{"formula": "gas-phase dissociative ionization e⁻ + GaMe(NMe3) → Ga(NMe3) + CH3⁺ + 2 e⁻", "xc": "PBE0-D3(BJ)//ωB97X-D3(BJ)", "remark": "not checked against measurements", "thermodynamic threshold (T = 0 K) [eV]": 12.53}
{"formula": "gas-phase dissociative ionization e⁻ + SnCl(NMe2) → Sn(NMe2) + Cl⁺ + 2 e⁻", "xc": "PBE0-D3(BJ)//ωB97X-D3(BJ)", "remark": "not checked against measurements", "thermodynamic threshold (T = 0 K) [eV]": 17.08}